Calculated properties

r2SCAN gives H at the Σ5 (001) twist grain boundary in bcc Mo (one solute atom per 0.99 nm²) (remark: not checked against measurements) a FS segregation energy with the solute in its most stable site on either fracture surface, interstitial site in bulk Mo as zero (negative = bound) of -1.42 eV.